First-principles data

With GGA-PBE, we obtain for Rb3Au2I5 (space group #12) a crystallographic density Dx of 3.01 g/cc and a cohesion energy of 2.41 eV/atom.
With r2SCAN+rVV10, we obtain for CsCuCl2 (space group #140) a magnetization M of 0.00 μB/atom.